Simulation summary

Formula & Symmetry & System & Theory & Remark & Result \\
\hline
tungsten silicide & #139 & Ti impurity, rich limits set by the pure elements or spontaneous vacancies, ignoring other compounds & r2SCAN meta-GGA & this method missed its lab check; may not be converged with the cell's size; this route is in doubt & equilibrium activation energy Q for diffusion via W vacancies in the W-rich limit, measured from its lowest-energy site 10.14 eV; activation energy for W-vacancy-mediated diffusion at equilibrium under Si-rich conditions, referenced to the most stable site 9.20 eV \\
substitutional nitrogen impurity (N_O) in an amorphous oxide of In and Ga in the atomic ratio 2:1 & - & at an O site originally bonded to Ga at 1.92 Å, Ga at 1.94 Å, In at 2.06 Å & HSE06 hybrid DFT & a learned potential made the glass; not checked against measurements, and a related check on crystals missed; a single hole may be bound too weakly; one site in one model & (0/+) thermodynamic transition level below the conduction band edge -0.18 eV; (-/0) thermodynamic transition level below the conduction band edge 0.20 eV; (0/+) thermodynamic transition level above the valence band edge 2.56 eV; (-/0) thermodynamic transition level above the valence band edge 2.19 eV \\
Si3N4 (amorphous, surface NH2: 4.3 nm⁻², surface NH: 4.3 nm⁻²) & - & etch step (*N)3Si(NH2) + H2O(g) → (*N)3Si(OH) + NH3(g) (H2O replacing NH2), at the Si that starts bonded to N at 1.72, N at 1.75, N at 1.77 and N at 1.77 Å, whose 1.72 Å bond breaks, 1.16 nm² cell & rev-vdW-DF2//r2SCAN+rVV10 & not checked against measurements; one patch of a glass that a learned potential made; one site of one small amorphous model; the surface is metastable, as it has a lower form & adsorption energy of the pre-reaction complex (negative if exothermic) -0.69 eV \\
anatase TiO2 with 1 Sc for Ti and 1 V for Ti in 8 formula units & - & lowest arrangement found, stress-free, space group P-42m, the ideal anatase cell's axes a ≤ b & GGA-PBEsol & the same calculation in r2SCAN+rVV10 missed its lab check & wavenumber of the soft transverse optical phonon polarised along a 185 cm-1; wavenumber of the soft transverse optical phonon polarised along b 185 cm-1; soft-mode wavenumber along c 294 cm-1; proportion of the ionic dielectric response along a arising from the soft phonon 0.15; Δε_soft/ε_ion along b 0.15; c-axis soft-mode contribution normalized to the c-axis ionic dielectric constant 0.62 \\
bilayer of α-In2Se3 (fourfold side down) on α-In2Se3 (fourfold side up) in AcBbA BaAcB stacking & - & sites lettered from the bottom, anions in capitals & HSE06 on r2SCAN+rVV10 geometries & not checked against measurements & VBM energy at 0.30 of the Γ→M path referenced to the vacuum level above -6.954 eV; share of the VBM partial charge density in layer 1 from the bottom 50 %; share of the VBM partial charge density in layer 2 from the bottom 50 %; CBM at Γ vs. vacuum (top surface) -5.666 eV; wavefunction weight on layer 1 from the bottom at the conduction band edge Ec 50 %; wavefunction weight on layer 2 from the bottom at the conduction band edge Ec 50 % \\
amorphous 1:3:2 indium-gallium-zinc oxide & - & O atom (bonded to 2 In and 1 Ga; 3.00 Å from the defect) at an O vacancy holding two H (charge +2; as one H on metal and a hydroxyl; the missing O was bonded to 2 In and 1 Ga; nearest metals Ga at 1.9 Å, In at 2.1 Å, In at 2.2 Å, Ga at 3.2 Å and Ga at 3.2 Å) & r2SCAN meta-GGA & such values missed their lab check; a learned potential made the glass & ¹⁷O NMR quadrupolar coupling parameter C_Q 5.70 MHz; electric field gradient asymmetry parameter 0.81 \\
isolated V atom on a suspended pristine 1T-PtSe2 monolayer & - & - & rev-vdW-DF2 on r2SCAN+rVV10 geometries & not checked against measurements; a trap on the path costs more to leave & through-plane migration barrier across the sheet from the landing site 0.28 eV \\
Pd5GaP & P4/mmm & r2SCAN structure & r2SCAN + Boltzmann transport with a constant relaxation time & this method missed its lab check on Hall coefficients for a constant mean free path; the lattice has imaginary phonons at 295 K in one or more functionals; the mean Hall coefficient's sign depends on the scattering that is assumed & ordinary low-field Hall coefficient RH for B ∥ a at 295 K (negative for electrons) 3.67 ×10⁻¹⁰ m³/C; ordinary weak-field Hall coefficient at 295 K with the field along the c axis (negative for electron-like carriers) 0.649 ×10⁻¹⁰ m³/C; low-field ordinary Hall constant at 295 K, averaged over field directions (positive if hole-like) 2.66 ×10⁻¹⁰ m³/C \\